Relaxed structures from a DFT study of interstitial C near the interface of SiO2 on 4H-SiC(11-20)

They can include metastable forms and reference structures, such as a clean host or a free molecule. Learned potentials proposed many of the starting structures, and made any amorphous part.

A periodic cell (C161H8O114Si212, charge -2), relaxed in HSE06:
495
Lattice="10.6618 10.0772 0 -10.6618 10.0772 0 0.455 0.5969 26.1351" pbc="T T T"
C -2.544 12.181 0.534
C 8.126 12.184 0.53
C -4.231 9.511 0.612
C 6.446 9.508 0.605
Si -7.842 10.215 0.634
Si 2.822 10.216 0.601
C -7.821 12.138 0.594
C 2.847 12.146 0.573
Si 4.591 5.174 0.733
C -6.095 7.067 0.664
C 4.574 7.061 0.651
C -0.595 7.215 0.736
Si -4.303 7.613 0.675
Si 6.366 7.608 0.668
C 1.087 9.506 0.673
Si -2.531 10.275 0.727
Si 8.144 10.276 0.72
Si 4.587 15.256 0.734
C -0.593 17.285 0.746
Si 1.039 2.62 0.776
C 0.947 4.514 0.778
C -4.309 4.588 0.83
Si -0.723 5.346 0.798
C -9.56 9.497 0.753
Si 1.043 12.708 0.764
Si -4.315 12.791 0.786
Si 6.35 12.795 0.776
C 0.957 14.603 0.785
C -4.308 14.66 0.835
Si -0.72 15.414 0.808
Si 1.196 7.663 0.874
Si 1.193 17.732 0.905
Si -1.62 2.72 2.143
Si 0.148 10.239 2.144
C 3.7 4.533 2.243
C -3.374 7.102 2.227
C 7.294 7.093 2.221
Si 3.74 7.7 2.242
Si -1.595 7.767 2.24
C -6.971 9.605 2.201
C 3.706 9.603 2.158
C 9.045 9.644 2.224
C -1.633 9.651 2.228
Si -10.511 10.23 2.228
Si -5.195 10.213 2.173
Si 5.476 10.211 2.15
C 0.137 12.122 2.232
Si -6.949 12.729 2.196
Si 3.715 12.732 2.184
Si -1.62 12.791 2.151
C 3.702 14.619 2.242
Si -1.595 17.834 2.244
C 0.137 2.035 2.26
C -1.618 4.612 2.274
Si 1.928 5.145 2.285
Si -3.395 5.219 2.321
C 2.005 7.01 2.344
Si -6.927 7.702 2.26
C -5.186 12.1 2.266
C 5.483 12.102 2.251
C -1.617 14.684 2.282
Si 1.928 15.226 2.308
Si -3.392 15.287 2.326
C 2.002 17.098 2.383
C 1.058 9.585 3.611
C -4.288 9.606 3.732
C 6.405 9.606 3.696
Si 2.83 10.23 3.72
Si 8.156 10.262 3.75
C -7.854 12.119 3.743
C 2.814 12.129 3.719
C -2.518 12.153 3.725
C 8.158 12.157 3.711
Si 1.024 2.659 3.793
C 1.026 4.531 3.805
C -4.298 4.568 3.814
Si -0.735 5.206 3.813
Si 4.596 5.187 3.785
C -6.033 7.095 3.779
C -0.729 7.106 3.785
C 4.637 7.082 3.759
Si -4.266 7.724 3.776
Si 1.061 7.71 3.796
Si 6.398 7.723 3.761
C -9.618 9.593 3.769
Si -7.846 10.228 3.758
Si -2.512 10.263 3.775
Si -4.292 12.745 3.793
Si 1.027 12.745 3.786
Si 6.375 12.753 3.776
C -4.297 14.635 3.822
C 1.032 14.628 3.822
Si -0.734 15.271 3.826
Si 4.588 15.273 3.788
C -0.733 17.178 3.79
Si 1.051 17.775 3.841
C 3.779 9.608 5.226
Si 0.173 10.197 5.175
Si 5.503 10.242 5.246
C 0.13 12.091 5.248
C 0.137 2.047 5.324
Si -1.635 2.686 5.291
C 3.706 4.545 5.314
C -1.635 4.572 5.332
Si -3.412 5.203 5.342
Si 1.935 5.165 5.314
C 1.961 7.021 5.284
C -3.396 7.098 5.318
C 7.261 7.097 5.312
Si -6.959 7.706 5.317
Si -1.618 7.732 5.329
Si 3.714 7.731 5.287
C -6.961 9.601 5.3
C -1.63 9.613 5.314
C 9.025 9.617 5.298
Si -10.52 10.233 5.312
Si -5.179 10.231 5.299
C -5.183 12.123 5.324
C 5.5 12.135 5.291
Si -6.96 12.742 5.297
Si -1.608 12.749 5.301
Si 3.715 12.768 5.272
C -1.633 14.642 5.341
C 3.701 14.657 5.308
Si -3.404 15.274 5.347
Si -1.629 17.798 5.325
Si 1.899 15.227 5.386
C 1.929 17.153 5.36
C 1.237 9.39 6.395
C 4.579 7.098 6.834
Si 1.066 7.656 6.792
Si 6.35 7.734 6.836
C -4.291 9.617 6.846
C 6.356 9.62 6.819
Si -7.862 10.235 6.839
Si 2.816 10.242 6.792
Si 8.127 10.247 6.835
C -7.864 12.131 6.834
C 2.889 12.144 6.779
C 8.131 12.141 6.833
Si 6.347 12.756 6.848
Si 1.021 2.682 6.861
C -4.306 4.571 6.868
C 1.027 4.57 6.864
Si -0.753 5.207 6.867
Si 4.577 5.205 6.851
C -6.07 7.097 6.85
C -0.746 7.098 6.869
Si -4.295 7.728 6.851
C -9.639 9.606 6.853
Si -2.491 10.261 6.874
C -2.518 12.154 6.864
Si -4.299 12.759 6.864
C 1.013 14.582 6.896
C -4.312 14.652 6.872
Si -0.722 15.251 6.877
Si 4.575 15.274 6.856
C -0.749 17.173 6.86
Si 1.029 17.785 6.876
Si 0.985 12.34 6.954
C 0.913 10.473 7.33
Si 3.664 12.756 8.344
C 0.123 2.064 8.403
Si -1.654 2.688 8.381
C -1.645 4.574 8.396
C 3.681 4.577 8.39
Si -3.422 5.208 8.397
Si 1.906 5.216 8.404
C -3.415 7.101 8.391
C 1.899 7.112 8.403
C 7.231 7.123 8.38
Si -6.975 7.717 8.378
Si -1.638 7.74 8.406
Si 3.675 7.736 8.362
C -6.982 9.61 8.382
C 3.665 9.605 8.367
C 9.009 9.62 8.378
Si -5.205 10.245 8.384
Si 5.436 10.244 8.361
C -5.211 12.142 8.402
C 5.456 12.139 8.391
Si -6.986 12.764 8.374
C 3.684 14.649 8.392
C -1.681 14.705 8.409
Si -3.437 15.312 8.4
Si 1.891 15.252 8.39
C 1.916 17.172 8.409
Si -1.646 17.804 8.383
Si 0.124 20.323 8.386
C -1.725 9.616 8.471
Si -1.711 12.834 8.45
C -0.01 12.293 8.641
Si -0.045 10.41 8.729
Si 1.003 2.694 9.946
C -4.313 4.579 9.937
C 1.017 4.579 9.945
Si -0.757 5.214 9.924
Si 4.565 5.217 9.926
C -6.083 7.098 9.909
C -0.757 7.104 9.94
C 4.57 7.105 9.898
Si -4.312 7.73 9.919
Si 1.004 7.746 9.946
Si 6.343 7.74 9.908
C -9.659 9.625 9.933
C 6.328 9.626 9.912
Si -7.882 10.245 9.916
Si 2.721 10.261 9.878
Si 8.106 10.251 9.907
C -7.886 12.139 9.905
C 8.11 12.146 9.921
C 2.75 12.155 9.895
Si 6.33 12.765 9.927
C -4.327 14.667 9.941
Si -0.758 15.301 9.93
Si 4.567 15.279 9.922
C -0.751 17.196 9.926
Si 1.025 17.806 9.931
C -4.365 9.618 9.951
Si -2.608 10.257 9.972
C -2.606 12.155 9.975
Si -4.355 12.777 9.959
Si 0.982 12.836 10.037
C 1.026 14.706 9.987
C 0.961 9.615 10.089
C 7.263 7.116 11.439
Si -6.971 7.724 11.431
Si 3.681 7.732 11.419
C 3.645 9.62 11.441
C 8.989 9.632 11.448
Si 5.41 10.26 11.439
Si -7.019 12.766 11.439
Si 3.643 12.761 11.421
C 0.095 2.087 11.509
Si -1.675 2.697 11.456
C -1.643 4.585 11.459
C 3.675 4.57 11.464
Si -3.42 5.215 11.462
Si 1.913 5.221 11.478
C -3.397 7.112 11.452
C 1.912 7.109 11.472
Si -1.629 7.75 11.47
C -7.01 9.613 11.467
C -1.689 9.638 11.504
Si -5.254 10.262 11.472
Si 10.765 10.265 11.466
C -5.252 12.154 11.502
C 5.424 12.152 11.474
Si -1.684 12.778 11.489
C 3.682 14.648 11.467
C -1.646 14.668 11.467
Si -3.423 15.296 11.463
Si 1.923 15.316 11.494
C 1.92 17.204 11.476
Si -1.627 17.823 11.453
Si 0.095 10.27 11.581
C 0.085 12.173 11.598
C -6.027 7.047 12.905
C 4.631 7.049 12.895
Si 6.364 7.752 12.942
C -7.955 12.122 12.918
C 2.715 12.123 12.917
C -4.299 4.579 13.02
Si -0.729 5.242 12.968
Si 4.579 5.172 12.999
C -0.723 7.124 13.015
Si -4.296 7.752 12.954
Si 1.06 7.756 13.024
C -4.384 9.642 13.006
C 6.283 9.641 12.976
Si -7.923 10.243 12.99
Si -2.604 10.241 13.024
Si 2.748 10.241 12.987
Si 8.061 10.237 12.972
C -2.606 12.138 13.03
C 8.064 12.134 12.989
Si -4.357 12.776 13.048
Si 6.309 12.772 13.024
C -4.304 14.66 13.023
Si 4.582 15.245 13.001
Si -0.726 15.321 12.972
C -0.723 17.204 13.001
Si 1.057 17.837 13.011
C 0.974 19.711 13.011
Si 0.992 2.733 13.058
C 1.062 4.63 13.053
C 0.985 9.628 13.095
Si 0.999 12.817 13.109
C 1.069 14.718 13.07
Si -1.708 2.741 14.435
Si -6.822 7.697 14.395
Si 3.844 7.696 14.391
Si -7.119 12.686 14.434
Si 3.556 12.684 14.427
C -1.646 4.621 14.477
Si -3.395 5.314 14.492
C -3.418 7.175 14.504
C 2.063 7.216 14.542
C 7.244 7.176 14.494
Si -1.657 7.714 14.534
C -6.973 9.539 14.491
C 3.702 9.536 14.482
C -1.694 9.572 14.507
C 8.963 9.571 14.458
Si 10.67 10.23 14.502
Si -1.701 12.825 14.462
C -1.641 14.706 14.486
Si -3.395 15.393 14.492
C 2.058 17.302 14.536
Si -1.659 17.794 14.515
C 0.036 2.05 14.586
C 3.705 4.511 14.588
Si 1.974 5.338 14.595
Si -5.246 10.236 14.582
Si 0.021 10.231 14.573
Si 5.428 10.235 14.564
C -5.334 12.133 14.574
C 0.049 12.135 14.643
C 5.342 12.132 14.558
C 3.709 14.589 14.589
Si 1.974 15.422 14.603
H -2.192 9.93 15.414
H 8.466 9.947 15.358
H -7.812 12.184 15.636
H 2.873 12.18 15.636
O -5.924 7.285 15.736
O 4.745 7.288 15.733
O 0.941 5.071 15.824
O -7.631 9.5 15.798
O -4.492 9.483 15.839
O 3.027 9.505 15.782
O 6.187 9.486 15.822
O 0.944 15.162 15.837
O -0.981 17.024 15.847
O -4.248 5.029 15.858
Si -0.664 5.324 15.906
O -0.985 6.929 15.859
O 0.531 9.468 15.93
O -5.209 12.784 15.869
O 5.473 12.785 15.852
O -4.251 15.103 15.855
Si -0.662 15.418 15.912
O 0.534 19.557 15.857
O 0.319 2.449 15.973
Si -4.389 7.838 15.965
Si 6.28 7.843 15.957
Si 1.769 8.422 15.963
O 8.441 12.428 15.964
O -2.228 12.454 15.99
O 0.315 12.537 16.03
Si -5.69 14.371 15.98
Si 4.976 14.367 15.975
Si 1.761 18.506 15.951
Si -0.986 2.823 16.928
Si -1 12.927 16.961
O -1.073 4.437 17.213
O -1.077 14.546 17.228
O 1.649 17.717 17.347
O 4.354 4.608 17.429
O -3.746 7.514 17.426
O 6.927 7.521 17.418
O 1.681 7.616 17.352
O 4.348 14.678 17.42
O -0.966 2.089 18.333
O -1.008 12.19 18.361
Si 1.725 7.795 18.948
Si -3.516 8.136 18.912
Si 7.158 8.135 18.908
Si 1.718 17.886 18.943
O -2.072 8.882 18.98
O 8.598 8.888 18.981
Si -6.111 14.348 18.984
Si 4.542 14.356 18.978
O -7.367 8.039 19.228
O 3.297 8.04 19.245
O -4.821 9.068 19.16
O 5.848 9.059 19.161
O 0.613 8.907 19.348
O -6.65 12.878 19.286
O 4.014 12.884 19.289
O -4.55 14.394 19.37
O 6.103 14.416 19.36
O 0.62 19.008 19.351
O -6.975 10.431 19.625
O 3.701 10.435 19.62
O 1.394 6.473 19.831
O 1.384 16.564 19.825
Si -1.339 2.135 19.898
O 3.731 5.305 19.886
Si -6.271 9.029 19.864
Si 4.398 9.03 19.867
Si -1.355 12.201 19.929
O 3.718 15.392 19.875
Si -0.839 9.211 19.998
Si -0.834 19.303 20.002
O -3.482 7.086 20.13
O 7.205 7.079 20.12
O 7.774 12.561 20.123
O -2.903 12.532 20.186
O 1.723 2.016 20.264
Si -7.354 11.826 20.255
Si 3.312 11.827 20.253
O 1.725 12.093 20.258
O 9.681 10.758 20.45
O -0.972 10.743 20.451
Si 6.874 13.787 20.636
O -0.486 3.215 20.735
Si -3.793 13.781 20.663
Si 2.463 5.711 20.79
O -0.493 13.282 20.753
Si 2.451 15.796 20.781
Si 0.994 2.995 21.321
O -2.93 4.883 21.317
Si 0.996 13.071 21.316
O -2.921 14.955 21.323
O 1.739 4.42 21.413
O -0.942 8.414 21.389
O -6.083 8.66 21.422
O 4.589 8.666 21.426
O 1.73 14.502 21.398
O -0.921 18.51 21.395
Si -3.501 6.364 21.575
Si -3.478 16.443 21.57
O 5.823 13.317 21.741
O -6.917 11.855 21.804
O 3.747 11.855 21.802
O -4.856 13.34 21.77
O 3.028 6.621 22.006
O 3.011 16.702 22.003
O -5.019 6.369 22.144
O 5.664 6.376 22.133
Si -6.264 7.375 22.387
Si 4.415 7.374 22.382
O -2.573 7.022 22.714
Si -5.645 12.287 22.683
Si 5.023 12.289 22.674
O -2.544 17.1 22.707
O 1.024 2.313 22.794
Si -1.678 8.357 22.819
O 1.037 12.394 22.789
Si -1.658 18.442 22.825
O -4.73 11.016 22.997
O 5.935 11.018 23
O -2.657 9.591 23.139
O 8.012 9.591 23.137
O -6.261 7.881 23.913
O 4.426 7.868 23.908
Si -3.447 10.748 23.944
Si 7.223 10.749 23.941
O 8.111 12.107 23.946
O -0.54 8.257 23.964
O -2.558 12.103 23.95
O 4.551 12.995 24.029
O -0.517 18.352 23.972
O -0.597 3.771 24.069
O -6.121 12.965 24.05
O -0.602 13.843 24.06
Si 0.88 3.131 24.181
Si 0.882 13.218 24.171
O 2.246 14.105 24.345
O 2.247 4.01 24.356
O -3.043 4.556 24.454
O -3.044 14.629 24.459
Si -1.991 3.303 24.776
Si -1.991 13.375 24.779
Si 3.656 3.652 25.147
Si 3.658 13.743 25.132
Si -6.687 8.336 25.395
Si 3.982 8.331 25.381
Si -0.343 8.964 25.399
O -4.162 10.465 25.393
O 6.513 10.466 25.39
Si -0.34 19.042 25.421
O 4.342 5.074 25.546
Si -2.875 5.781 25.532
O -3.198 7.4 25.479
O 7.476 7.393 25.476
O 1 9.917 25.457
O -6.771 9.972 25.493
O 3.897 9.967 25.462
O -1.488 10.105 25.539
O 9.174 10.105 25.528
O 4.342 15.166 25.54
Si -2.87 15.851 25.538
O 0.986 20.015 25.546
O 0.786 2.436 25.639
O 0.792 12.522 25.625
O -1.268 5.634 25.699
O 2.495 7.721 25.691
H 6.042 12.966 25.734
O -1.262 15.702 25.706
O 2.489 17.808 25.716
H -4.634 12.96 25.753
H 1.926 5.512 26.043
H 1.936 15.611 26.055
